{"compound": "Mo(110) (clean surface)", "system": "reaction MoO2Cl2 → MoO2Cl* + Cl* at a full inhibitor layer of acetylacetone (enol) (bound by Hacac → C5H7O2* + ½ H2; 3.3 per nm²), 1.54 nm² supercell", "method": "r2SCAN+rVV10", "remark": "not checked against measurements; an unconfirmed saddle", "ETS relative to the separated reactants [eV]": 0.43}
{"compound": "low-density amorphous structure of InGaZnO4 at 5.53 grams per cubic centimetre", "system": "O atom (bonded to 3 In and 1 Zn; 2.67 Å from the defect) at an O vacancy holding two H (charge +2; as one H on metal and a hydroxyl; the missing O was bonded to 3 In and 1 Ga; nearest metals Ga at 1.9 Å, In at 2.3 Å, In at 2.4 Å, In at 2.6 Å and In at 3.5 Å)", "method": "DFT (r2SCAN)", "remark": "not checked against measurements; a learned potential made the glass; includes a lasting rearrangement of the glass; without the cell's charged background, about 0.2 eV higher per unit of positive charge; with the core hole its sign may differ", "O 1s binding energy shift in the initial-state approximation, relative to the O mean in the pristine film [eV]": 0.14, "O 1s binding energy shift in the initial-state approximation, relative to the same atom without the defect [eV]": 0.17}
{"compound": "amorphous In-Ga-Zn-O (In:Ga:Zn = 1:1:4)", "system": "Zn atom (neighbours O at 1.91 and 1.93 Å; H at 1.64 Å; nearest metal Zn at 2.57 Å; 1.64 Å from the defect) at an O vacancy holding one H (charge -1; as H on metal; the missing O was bonded to 4 Zn; nearest metals Zn at 1.1 Å, Zn at 1.6 Å, Zn at 2.2 Å, Zn at 3.2 Å and Zn at 3.3 Å)", "method": "LAK ΔSCF on r2SCAN geometries", "remark": "not checked against measurements; a learned potential made the glass; metals trap two of the electrons, and in HSE06 such forms are almost never as stable as charge +1; includes a lasting rearrangement of the glass; without the cell's charged background, about 0.2 eV higher per unit of positive charge", "ΔBE(Zn 2p) relative to the Zn mean in the defect-free film [eV]": 0.21}
{"compound": "(0001) surface of β-Si3N4 with NH2 and NH coverages of 6.0 and 6.0 nm⁻²", "system": "Ir atom (in C10H14IrO4; bonded to 4 O, and to 2 N of the surface) of the adsorbed product of the step N-H* + Ir(acac)3 → N-Ir(acac)2* + Hacac, coverage 0.67 × 10¹⁴ cm⁻²", "method": "HSE06 ΔSCF on r2SCAN+rVV10 geometries", "remark": "not checked against measurements; the product may have lower forms; less sure for a transition metal in a compound", "core-level Ir 4f7/2 binding-energy shift (relative to Ir bonded to 6 O in gaseous Ir(acac)3) [eV]": -1.03}
{"compound": "amorphous In-Ga-Zn oxide (In:Ga:Zn = 1:3:6)", "system": "O atom (bonded to 3 Ga at 1.91 Å), defect-free, quenched sample 3", "method": "r2SCAN with semicore states", "remark": "such values missed their lab check; a learned potential made the glass", "C_Q(¹⁷O) [MHz]": 5.58}
{"compound": "CH3C adsorbed on Ni/Si-terminated NiSi(111)", "method": "rev-vdW-DF2", "d_min(C–Si), adsorbate C to surface Si [Å]": 1.98, "r(C–C) within the adsorbate [Å]": 1.53, "C-H bond length of the adsorbed species [Å]": 1.10}
{"compound": "initially bare amorphous Al2O3 slab with 2.7 O/nm² removed and 2 F added in place of each", "system": "1.11 nm² surface cell", "method": "r2SCAN+rVV10", "remark": "a rebuilt layer, which a real surface needn't reach; one patch of a glass that a learned potential made; the slab may be too thin", "highest occupied energy level in the top half of the slab with respect to vacuum [eV]": -8.63, "local LUMO energy in the slab's upper half (vacuum level as zero) [eV]": -3.98}
{"compound": "aqueous conversion of [CuI(H2O)4]⁺ (square pyramidal, doublet) to [CuI(H2O)5]⁺ (octahedral, doublet)", "system": "H₂O(l) used to balance the equation", "method": "ωB97M-V/SMD//B3LYP-D4 with no outer waters", "remark": "not checked against measurements", "standard ΔG at 25 °C [kJ mol⁻¹]": 2.4}
{"compound": "5-atom Mo cluster on TiN(111), with a full layer of O in the places of the next N, and H on one O in three", "method": "r2SCAN+rVV10", "remark": "an idealized termination; this method missed its lab check; reactions weren't searched for, so a lower one may exist", "energy difference E(surface bonds broken) − E(lowest intact form) [eV]": -1.88}
{"compound": "2H-tungsten diselenide", "system": "phosphorus on the tungsten site (P_W), Δμi = 0 for all elements, relative to the elemental phases", "method": "hybrid DFT (HSE06)", "remark": "a hybrid suits this metal reservoir poorly; not checked against measurements", "formation energy (EF = Eg/2) [eV]": 4.27, "ground-state defect charge for EF − EV = Eg/2 [e]": -1, "formation energy at the VBM for charge state 0 [eV]": 4.52, "formation energy at the VBM for charge state -1 [eV]": 5.03}
{"compound": "OSG network (SiCOH) of composition Si27C18O45H54 with 1.5 silicon atoms per CH3 group", "system": "one Xe atom, diffusion bottleneck in a single cell, its center 2.39 Å from the closest atom of the guest-free glass, closest contact d(Xe–H) = 2.91 Å", "method": "r2SCAN+rVV10", "remark": "the glass is a bond-switching model", "jump distance [Å]": 5.7, "maximum net displacement of a glass atom in the jump over the barrier [Å]": 1.6, "Em of that single hop from its higher-energy site (coarser settings) [eV]": 0.33, "energy barrier for that single jump from its lower-energy side at coarser settings [eV]": 0.64}
{"compound": "Y-for-Al substitution at the (21-30) 180° domain wall of wurtzite-structure AlN", "system": "IDB* structure, kink-kink separation 2.5 cells, kink-mediated wall motion using the existing kinks, defect charge state q = 0, areal density 1/(123 Å²) on the wall", "method": "r2SCAN+rVV10", "distance from Y to its nearest bonded neighbor at the lowest-energy domain-wall site [Å]": 2.15, "Bader partial charge of the yttrium atom at its most favorable site at the domain wall [e]": 1.98, "d_min(Y) in the preferred domain [Å]": 2.16, "Y Bader charge in the more stable domain [e]": 1.97}
{"compound": "CH3OH* → CH2OH* + H* on Co/Si-terminated CoSi2(110)", "method": "rev-vdW-DF2", "remark": "not checked against measurements", "ΔEr (each adsorbed species calculated separately) [eV]": 0.04}
{"compound": "all-amorphous SiO2-on-InGaZnO4 stack", "system": "Zn atom (bonded to 5 O at 1.99 to 2.18 Å; 2.0 Å into the amorphous InGaZnO4 from the interface) in a stack", "method": "hybrid DFT (HSE06)", "remark": "one small model of the interface", "ground-state intrinsic atomic orbital (IAO) charge on the zinc atom [e]": 1.54}
{"compound": "solid Zn(tmeda)(C3F5O2)(Et) (C3F5O2 has SMILES O=C([O-])C(F)(F)C(F)(F)F)", "system": "4 formula units per primitive cell of the P21/c molecular crystal", "method": "rev-vdW-DF2", "ρ_calc [g/cm^3]": 1.581, "lattice parameter along the unique axis [Å]": 15.438}
{"compound": "CHCHC adsorbed on Rh(111) precovered with 4.0 N per nm²", "system": "1.01 nm² cell", "method": "RPBE//rev-vdW-DF2", "remark": "the same calculation in rev-vdW-DF2 missed its lab check on clean surfaces", "formation energy (reference species: CH4(g), H2(g)) [eV]": 4.58, "E_ads − E_ads(clean surface), positive if weaker [eV]": 0.35}
{"compound": "CH2NH2* dissociation into CH2* and NH2* on Co(0001)", "method": "RPBE//rev-vdW-DF2", "remark": "not checked against measurements", "ΔEr (each adsorbed species calculated separately) [eV]": -0.08}
{"compound": "vacancy-compensated La-doped Pca2₁ Hf0.5Zr0.5O2, La on 6.25% of cation sites and vacancies on 1.56% of O sites", "system": "(001) epitaxial film, -2% biaxial strain, alloy modeled by one Hf15Zr15La2O63 SQS", "method": "r2SCAN+rVV10", "remark": "not checked against measurements", "mean strain-clamped static permittivity, electronic plus ionic": 25.1, "static relative permittivity εr along the film normal at constant strain": 32.9, "ε∞ (mean)": 4.88, "κ along the long axis a (static, fixed strain)": 19.7, "clamped static relative permittivity along b": 22.7, "static dielectric constant along the polar c axis at fixed strain": 32.9}
{"compound": "a-Ga-Zn-O (cation ratio Ga:Zn = 1:5)", "system": "O atom (bonded to 4 Zn; to 5 Zn without the defect; 3.94 Å from the defect) at an O vacancy holding one H (charge -1; as H on metal; the missing O was bonded to 4 Zn; nearest metals Zn at 1.8 Å, Zn at 1.8 Å, Zn at 2.2 Å, Zn at 2.7 Å and Zn at 3.3 Å)", "method": "DFT (r2SCAN)", "remark": "such values missed their lab check; a learned potential made the glass; metals trap two of the electrons, and in HSE06 such forms are almost never as stable as charge +1; the sign means little, as η is near 1", "C_Q(¹⁷O) [MHz]": -1.96, "EFG asymmetry parameter η": 0.91}
{"compound": "an isolated pair of neutral Ar and Zr atoms", "system": "lowest electronic state found, relative to the separate atoms", "method": "scalar-relativistic Hartree-Fock", "remark": "not checked against measurements", "pair interaction energy at an interatomic distance of 0.6 Å [eV]": 775.6, "pair interaction energy at an interatomic distance of 0.7 Å [eV]": 488.3, "pair interaction energy at an interatomic distance of 0.8 Å [eV]": 317.0, "pair interaction energy at an interatomic distance of 0.9 Å [eV]": 207.8, "pair interaction energy at an interatomic distance of 1 Å [eV]": 137.7, "pair interaction energy at an interatomic distance of 1.1 Å [eV]": 93.76}
{"compound": "Si(100)-(2×1)-H with singly H-terminated dimer atoms", "system": "reaction Si-H* + ZrCp(NMe2)3 → Si-Zr(C5H5)(NMe2)2* + HNMe2 (ligand exchange on a hydrogen-ended surface), 1.18 nm² surface cell", "method": "transition-state theory on rev-vdW-DF2//r2SCAN+rVV10", "remark": "not checked against measurements; a lower path may exist", "log10 of the rate constant in s⁻¹ from the adsorbed state at 100 °C": 5.3, "log10 of the rate constant in s⁻¹ from the adsorbed state at 200 °C": 6.8, "log10 of the rate constant in s⁻¹ from the adsorbed state at 300 °C": 7.8, "log10 of the rate constant in s⁻¹ from the adsorbed state at 400 °C": 8.5}
{"compound": "M-phase (P21/c) ZrO2 (001) film with 5 layers of metal ions and vacuum on both sides", "system": "clean slab", "method": "r2SCAN+rVV10", "remark": "not checked against measurements; the k-mesh can miss a band edge", "depth of the bulk conduction band minimum below the mean vacuum level of the two faces [eV]": 3.48}
{"compound": "hafnium oxide", "space_group": "Pca21", "system": "magnesium–hydrogen complex (Mg_Hf–H_i), global-minimum configuration found for each charge state", "method": "hybrid DFT (HSE06)", "remark": "the pair may not be bound; not checked against measurements", "change in defect formation energy at -1.5% volumetric strain under hydrostatic deformation, charge state -3, Fermi level at the VBM [meV]": 139, "change in defect formation energy at +1.5% volumetric strain under hydrostatic deformation, charge state -3, Fermi level at the VBM [meV]": -136, "formation energy at -2% (001) biaxial strain relative to the unstrained crystal, charge state -3, Fermi level at the valence band maximum [meV]": -5, "formation energy at +2% (001) biaxial strain relative to the unstrained crystal, charge state -3, Fermi level at the valence band maximum [meV]": -142, "strain-induced shift in formation energy for charge state q = -3 with EF at the valence band maximum, uniaxial stress along [100], ε = -1% [meV]": -57, "strain-induced shift in formation energy for charge state q = -3 with EF at the valence band maximum, uniaxial stress along [100], ε = +1% [meV]": 42}
{"compound": "gas-phase dissociative electron attachment e⁻ + SiH2(NHtBu) → SiH2 + NHtBu⁻", "method": "B2GP-PLYP-D3(BJ)//ωB97X-D3(BJ)", "remark": "not checked against measurements", "thermochemical threshold Eth(0 K) [eV]": 2.58}